DFT results

PBEsol predicts that La6IrO12 [R-3] (+0.8% uniaxial strain along [0001]) has a wavenumber of the lowest-lying optical phonon at the Brillouin zone centre (negative if imaginary) of 84.40 cm⁻¹.

HSE06 gives LaAl4AgS8 [R3m] a calculated Eg^dir of 2.527 eV and a harmonic mean of the directional hole effective masses of 0.789 mₑ.

r2SCAN gives Ti2In [Cmcm] (ε_biax = -1.5% in the (001) plane) a DOS within ~0.2 eV of EF of 0.811 states/eV per atom, an E(ε) − E(0) of 6.826 meV/atom and a direction-averaged in-plane stress σip (positive for tension) of -4.156 GPa.

optB88-vdW gives ordered Cd0.5Hg0.5Se [P3m1] an E_form of -0.42 eV per atom.

PBEsol gives BaPdZnAl [R3m] a DOS within ~0.2 eV of EF of 0.728 states/eV per atom, a Fermi-surface average of vF of 4.852 10⁵ m/s, a modulus of rigidity (Hill average) of 19.78 GPa, a VRH-averaged elastic modulus E of 52.86 GPa, a C11 of 122.8 GPa and a C12 of 49.56 GPa.

PBEsol predicts that NaGeN [P63mc] has a wavenumber of the lowest-lying optical phonon at the Brillouin zone centre (negative if imaginary) of 56.47 cm⁻¹, a lattice thermal conductivity at room temperature, averaged over x, y and z of 20.65 W/(m·K), an in-plane (⊥ c) lattice thermal conductivity at room temperature of 28.48 W/(m·K), a lattice thermal conductivity in the c direction at room temperature of 5.009 W/(m·K) and a mean κ_lat of the monoisotopic crystal at room temperature of 24.01 W/(m·K).

r2SCAN+rVV10 predicts that YBi3O4Se2 [Amm2] (ε_biax = +1% in the (001) plane) has a volume of 18.3 Å³/atom.

r2SCAN+rVV10 predicts that RbFeF6 [R-3m] has a magnetic moment of 0.38 μ_B/atom.